Within TASK, an O vacancy near the interface of amorphous Al2O3 on amorphous InGa3Zn2O8 (1.2 Å into the amorphous Al2O3 from interface 2, at a site bonded to 3 Al) (remark: one site in one model; shallow levels aren't counted; a nearby site is lower; a lower state of another sort isn't counted; a lower structure may be missing) is found to have a stable charge across the gap of amorphous InGa3Zn2O8 of 2 e.